HfZrS4 in C2/c
functional: HSE06+D3
calculated band gap: 1.88 eV

LuIrAl in P-62m, (10-10) slab, slab thickness = 17.9 Å
functional: TASK
calculated band gap: 0.00 eV

Ir2CoPt in R3m, (11-20) slab, slab thickness = 4.0 Å
functional: PBEsol
calculated band gap: 0.00 eV

Rb2NiBr4Cl2 in I4/mmm, (101) slab, slab thickness = 11.6 Å
functional: SG4
calculated band gap: 0.16 eV

CuTa2O6 (copper(II) tantalate) in Imm2, (100) slab, slab thickness = 8.5 Å
functional: r2SCAN+D3(BJ)-ATM
calculated band gap: 0.94 eV
observed: bulk CuTa2O6 (phase not stated): band gap = 2.4 eV

Ni4Zn3Ge in I4/mmm, (100) slab, slab thickness = 5.7 Å
functional: HISS
calculated band gap: 0.00 eV

IrCo2NiGa4 in R-3m, (11-20) slab, slab thickness = 4.1 Å
functional: r²SCAN
calculated band gap: 0.00 eV

Ta2RuNiSi2 in R3m, (11-20) slab, slab thickness = 10.2 Å
functional: HSE06
remark: doubtful: the gap is so narrow that the bands may be crossed or inverted
calculated band gap: 0.13 eV

Ti3MoCu2 in P4/mmm, (110) slab, slab thickness = 6.7 Å
functional: r²SCAN
calculated band gap: 0.00 eV

SrCa3Rh in P-1, (001) slab, slab thickness = 14.1 Å
functional: HSE06
calculated band gap: 0.00 eV

Ti5Co6Ni in Immm
functional: r2SCAN+rVV10
calculated band gap: 0.00 eV

Al2GaB3N6 in P31m
functional: HSE06@PBE
calculated band gap: 5.35 eV

TaCu, film, in (101) orientation,, ~10 Å slab cut parallel to {221} of the cubic parent structure, with Ag occupying the outermost Cu sites
functional: HSE06
calculated band gap: 0.00 eV

Pb4SSe3 in P2_1/m
functional: HSE06
calculated band gap: 0.79 eV

CaNi2Ga2 in I4/mmm
functional: LDA
calculated band gap: 0.00 eV

Rh2Pt3 in I4/mmm, (101) slab, slab thickness = 8.1 Å
functional: HSE03
calculated band gap: 0.00 eV